Within r²SCAN+rVV10, the ligand transfer F* + SiHCl(CH3)2 → H* + SiFCl(CH3)2, which hands H to a top La atom (originally bonded to 9 F) on (0001) facet of LaF3 (1.33 nm² surface cell) is found to have a r(H–La) for the newly formed bond, product of 2.42 Å.